At the DFT-r2SCAN level, the (101) surface of Al$_{3}$NiRh$_{4}$ (P4/mmm) (2 Rh termination above 2 Al and, on the other side, NiAl termination above 2 Rh) shows a mean E$_{surf}$ of 2.65 J m⁻² and an isotropic part of the mean tensile surface stress of 2.1 N/m.
At the DFT-r2SCAN level, the (11$\bar{2}$1) surface of MgTlY (P$\bar{6}$2m) (MgTl termination above Y and, on the other side, 2 Tl termination above 2 Y) shows a mean E$_{surf}$ of 1.05 J m⁻² and an isotropic part of the mean tensile surface stress of 0.7 N/m.